Calculated properties

When TiAu6Zn (P4/mmm, #123) is calculated with MGGAC, the density of states within about 0.2 eV of the Fermi level is 0.544 states/eV per atom, the spin polarisation near the Fermi level is 11.82 % and the largest spin moment on one atom is 1.114 μB. We ran r2SCAN meta-GGA on ZrTaNb (P3m1, #156) (biaxially strained by -3.6% in the (0001) plane) and found that its reflectance at 589 nm is 59.47 %, its extinction coefficient at 589 nm is 3.423, its refractive index at 193 nm is 1.125 and its extinction coefficient at 193 nm is 2.951. We ran DFT (PBEsol) on HfTi2C (Cmmm, #65) and found that its reflectance at 589 nm is 52.59 %, its refractive index at 589 nm is 2.659, its extinction coefficient at 589 nm is 3.007, its refractive index at 193 nm is 1.443 and its extinction coefficient at 193 nm is 2.024. We ran r2SCAN meta-GGA on ZrNbV4 (Cm, #8) and found that its mean distance from the Nb site to its 16 nearest neighbours is 3.013 Å. We ran DFT (PBEsol) on Pd3Si4 (R-3m) (-1.2% biaxial strain in the (0001) plane) and found that its density of states within about 0.2 eV of the Fermi level is 0.337 states/eV per atom, its energy relative to the unstrained cell is 3.334 meV/atom and its mean in-plane stress, positive in tension is -2.826 GPa. When LiMgIr4Sn4 (Pmm2, #25) (biaxially strained by -0.75% in the (001) plane) is calculated with DFT (PBEsol) (remark: doubtful), the energy relative to the unstrained cell is 1.130 meV/atom. When Ti3Cr2C2N3 (I4mm, #107) (at 4 GPa) is calculated with vdW-DF2, the density of states within about 0.2 eV of the Fermi level is 0.419 states/eV per atom, the spin polarisation near the Fermi level is 11.01 % and the largest spin moment on one atom is 2.519 μB. We ran r2SCAN meta-GGA on CoIn4Cu5 (P3m1, #156) and found that its density of states within about 0.2 eV of the Fermi level is 0.402 states/eV per atom and its largest spin moment on one atom is 1.812 μB. We ran rVV10 on C26H12Se8 (P-1) and found that its bulk modulus is 15 GPa. When LaLuN2 (P4/mmm, #123) is calculated with r²SCAN-L, the volume is 16.1 Å³ per atom. We ran PET-MAD-S 1.6 (machine-learned potential) on Mg2PbSe2Te (Cmc21) (remark: doubtful: it relaxed to a cell whose proportions differ from the given one's by over 8%) and found that its lowest optical phonon at the zone centre (negative if imaginary) is 38.06 cm⁻¹. When HfNi2Zn (P4/mmm, #123) is calculated with DFT (PBEsol) (remark: without LO-TO splitting), the highest zone-center phonon is 217 cm⁻¹.